DFT results

Calculations on gaseous SiCl(OMe)3 (name: chlorotrimethoxysilane) with binary-encounter-Bethe (BEB) theory on Hartree-Fock orbitals with an ωB97M-V threshold (remark: not checked against measurements) yield a total electron-impact ionization cross section at 100 eV of 17.6 Å², a total electron-impact ionization cross section at 200 eV of 14.4 Å², a total electron-impact ionization cross section at 500 eV of 8.69 Å² and a total electron-impact ionization cross section at 1000 eV of 5.31 Å².

With r2SCAN+rVV10, we obtain for Al_4 on unpassivated Ge(100) p(2×2) (buckled-dimer reconstruction) (unreacted on the surface) (remark: this method missed its lab check; an atom lies within the surface) an energy of the heaped or upright form less the flat-lying form of 1.19 eV.

With r2SCAN+rVV10, we obtain for dual cation-doped m-Hf<sub>0.5</sub>Zr<sub>0.5</sub>O<sub>2</sub> (P21/c) with La on 3.12% and Ga on 3.12% of cation sites and charge-compensating vacancies on 1.56% of O sites (relaxed lattice parameters and positions (zero stress), one Hf<sub>15</sub>Zr<sub>15</sub>LaGaO<sub>63</sub> SQS, no configurational averaging) (remark: not checked against measurements) an energy relative to the polar Pca21 phase of -19.0 meV per formula unit.

With CCSD(T)//ωB97X-D3(BJ), we obtain for dissociative electron attachment to gas-phase Nb(OH)4 producing Nb(OH)3⁻ and OH (remark: not checked against measurements; spin-contaminated) a thermochemical threshold energy at 0 K of 3.98 eV.

Calculations on the formation of NH<sub>2</sub>* and H* from NH<sub>3</sub>* on the Mo/N-terminated β-Mo<sub>2</sub>N(001) slab with harmonic transition-state theory on RPBE//rev-vdW-DF2 (remark: the program warned about an electronic state) yield a log10 of the forward rate constant in s⁻¹ (200 °C) of 1.5, a log10 of the forward rate constant in s⁻¹ (300 °C) of 3.4 and a log10 of the forward rate constant in s⁻¹ (400 °C) of 4.8.

Calculations on the ligand transfer F* + HCl → Cl* + HF, which hands Cl to a top Zn atom (originally bonded to 4 F and 1 O) on fluorine-passivated wurtzite ZnO(10-10) with 11.9 fluorine atoms per nm² (lateral cell area of 1.34 nm²) with r2SCAN+rVV10 (remark: this method missed its lab check on barriers; the surface is metastable, as it has a lower form) yield an activation barrier (from the adsorbed state) of 0.08 eV, a transition-state energy (relative to the separated reactants) of -0.35 eV and a reverse barrier (from the adsorbed products) of 0.24 eV.

With r2SCAN with HSE06 band edges, we obtain for a N<sub>As</sub> center in cubic BAs (F-43m) (using elemental reference phases for the atomic chemical potentials) (remark: not checked against measurements) a formation energy with Fermi level in mid gap of 1.50 eV and a most stable charge with Fermi level in mid gap of 0.00 e.

Calculations on cleavage through a sheet of Os on Cu sites in the (111) plane of Cu (Fm-3m) (4.52 Os per nm² or 1 per 4 primitive cells of the plane, neutral cell, cut between atomic planes 2.06 Å apart) with r²SCAN yield a rigid separation energy (rigidly separated, far apart) of 3.515 J/m².

Calculations on a Zn atom (bonded to 5 O; to 4 O without the defect; 2.65 Å from the defect) at interstitial H (charge +1; as a hydroxyl; nearest metals Zn at 2.5 Å, Zn at 2.6 Å, In at 2.7 Å, In at 2.8 Å and Ga at 2.9 Å) in In-Ga-Zn oxide (amorphous, 1:1:2 metal atomic ratio) with r²SCAN (remark: not checked against measurements; a learned potential made the glass; includes a lasting rearrangement of the glass; without the cell's charged background, about 0.2 eV higher per unit of positive charge; with the core hole its sign may differ) yield an initial-state Zn 1s binding-energy shift (relative to its element's mean in the defect-free film) of 0.01 eV and an initial-state Zn 1s binding-energy shift (relative to the same atom without the defect) of 0.00 eV.

With r2SCAN on HSE06 geometries, we obtain for C on Si's site next to Ge on Si's site in alpha-quartz SiO2 (P3221) (charge +1, spin 1/2, about C1 symmetry, nucleus: Si with 4 O at 1.61 Å, 4.12 Å from the atom with the most spin) (remark: the isotropic part lacks core polarization) an isotropic ²⁹Si hyperfine coupling a of -0.71 MHz and an axial ²⁹Si hyperfine coupling b (A∥ = a + 2b) of -0.34 MHz.

With r2SCAN+rVV10, we obtain for the reaction SiH4(g) → SiH3* + H* (dissociative adsorption) at the two atoms of one dimer (bare Ge and bare Ge) on clean Si(001)-2×1, with its top layer of Ge (2.36 nm² cell) a length of the new Si-Ge bond in the product of 2.37 Å and a length of the new H-Ge bond in the product of 1.54 Å.

With rev-vdW-DF2, we obtain for CH<sub>3</sub>C(CH<sub>2</sub>)NH<sub>2</sub>* on Al-terminated θ-CuAl<sub>2</sub>(001) (remark: this method missed its lab check) an adsorption energy (negative if bound) of -1.82 eV and a formation energy (against CH4(g), NH3(g) and H2(g)) of 1.42 eV.

With rev-vdW-DF2, we obtain for the conversion of surface-bound SiIN(C(CH<sub>3</sub>)(NCH(CH<sub>3</sub>)<sub>2</sub>))(CH(CH<sub>3</sub>)<sub>2</sub>) to surface-bound SiN(C(CH<sub>3</sub>)(NCH(CH<sub>3</sub>)<sub>2</sub>))(CH(CH<sub>3</sub>)<sub>2</sub>) plus one iodine adatom on the nickel/silicon-terminated (111) face of NiSi (remark: not checked against measurements; the surface itself rearranges) a reaction energy (each species adsorbed separately) of -0.95 eV.

Calculations on the [Ce(SO<sub>4</sub>)<sub>2</sub>(OH)(H<sub>2</sub>O)<sub>5</sub>]²⁻ anion in water (dodecahedral, doublet, ligand bound by 2 sulfuryl O; ligand, in any protonation state: sulfate) with ωB97M-V/SMD//B3LYP-D4 with no outer waters yield a HOMO energy of -8.205 eV, a LUMO energy (may be a diffuse state) of 0.497 eV, a continuum solvation energy of -886.0 kJ/mol and a dipole moment (about the center of mass) of 24.14 D.

Calculations on adsorbed HI + adsorbed O → adsorbed OH + adsorbed I over Mo(110) with RPBE//rev-vdW-DF2 yield an activation barrier from the separately adsorbed reactants of 0.18 eV.

With B3LYP-D4/C-PCM, we obtain for aqueous-phase Si(GeH<sub>3</sub>)<sub>3</sub>-H (before reaction begins at the bond denoted by the dash) a Si-H distance (bond to the leaving group) of 1.490 Å.

With dielectric-dependent range-separated hybrid r2SCAN, we obtain for O_S in the top S plane paired with the nearest-site O_S in the bottom plane of free-standing ML 2H-MoS<sub>2</sub> a most stable charge with Fermi level in mid gap of 0.00 e and an only stable charge of 0.00 e.

Calculations on the gas-phase negative-ion formation process CCl + e⁻ → Cl + C⁻ with r2SCAN-D4//ωB97X-D3(BJ) (remark: not checked against measurements) yield a thermochemical threshold energy at 0 K of 2.82 eV.

With HSE06-D3(BJ)//r2SCAN+rVV10, we obtain for the reaction Al* + 3 F* + C2H6(g) → Al vacancy + AlF2(C2H5)(g) + HF(g) at a top Al atom (originally bonded to 2 O and 2 F) on amorphous Al2O3 with 7.2 F per nm² (1.11 nm² cell) (remark: r2SCAN+rVV10 missed its lab check on which materials etch; one patch of a glass that a learned potential made; the surface is metastable, as it has a lower form) an overall reaction energy per atom removed of 4.94 eV.

With HISS + transition-state theory with a kT/h prefactor, we obtain for O vacancy in the vicinity of the a-InGaZn<sub>4</sub>O<sub>7</sub>/a-Al<sub>2</sub>O<sub>3</sub> interface (6.7 Å into the amorphous InGaZn4O7 from interface 2, total charge 0, reaction: the O vacancy + H2 → 2 H on its cations) (remark: one path at one site in one model; not checked against measurements) a log10 of the zero-point-corrected forward rate per second (at 125 °C) of 3.2 and a log10 of the zero-point-corrected forward rate per second (at 400 °C) of 7.4.

Calculations on wurtzite AlN with Zn on 4.17% of the cation sites and Ta on 2.08% of the cation sites (stress-free, one quasi-random Al45Zn2TaN48 cell) with GGA-PBEsol (remark: the same calculation in r2SCAN+rVV10 missed its lab check) yield an optical permittivity perpendicular to c of 4.73 and an optical permittivity along c of 5.00.

With DD-r2SCAN, we obtain for H<sub>i</sub>-Li<sub>Zn</sub> in ZnGaInO<sub>4</sub> (P2/m) (cation-ordered supercell, global-minimum configuration found per charge state) (remark: not checked against measurements) a relaxation volume (charge 0) of -0.2 Å³, a slope of the formation energy with tensile biaxial strain in the (001) plane (charge 0) of 27 meV/% and a slope of the formation energy with tensile strain under uniaxial stress along [100] (charge 0) of 2 meV/%.

Calculations on perovskite SrTiO3 with 1 Zr for Ti in 4 formula units ((111) film clamped to the lattice of SrRuO3, space group P1, pseudocubic axes a ≤ b ≤ c) with PBEsol on r2SCAN+rVV10 geometries (remark: this method missed its lab check; for one orientation of the dopants) yield an optical permittivity along a of 5.73, an optical permittivity along b of 5.73 and an optical permittivity along c of 5.59.

With DD-PBE0, we obtain for As substituting for Si at the Σ5 (310)[001] symmetric tilt grain boundary in diamond-cubic Si (defect charge +1, 1 atom per 0.94 nm² of GB plane) (remark: not checked against measurements; no finite-size charge correction) a segregation energy from a substitutional site in bulk Si (negative if bound) (most stable site) of -0.13 eV.